Calculated properties

compound; space group; system; theory; remark; workfunction [eV]
Mn5Ir; P-62m, no. 189; (10-10) surface plane, 15.1 Å film; DFT-PBEsol; -; 4.42
Ti4CO; I4_1md, no. 109; (1 1 0) surface plane, 7.4 Å film; DFT-PBEsol; -; 3.33
AuNiSb; F-43m, no. 216; (1 1 0) surface plane, 6.4 Å film; DFT-r2SCAN; -; 4.76
CaScTaIr2; -; (100) slab, about 9 Å thick; DFT (LDA); -; 3.08
LaAgPb; -; (11-20) slab, about 7 Å thick, with Mg for the outermost Ag; DFT-HSE06; doubtful: this k-mesh is coarse for a metal; 3.57
Ag2SiTe3; Imm2; (010) surface, 12.9 Å film; DFT-PBEsol; -; 4.74
Cu2SiTe3; Cc, no. 9; (0 1 0) surface plane, 18.7 Å film; mBEEF; doubtful; 5.10
CaMg2Y3; P4/mmm, no. 123; (1 1 0) surface plane, 10.6 Å film; DFT-HSE06; -; 3.26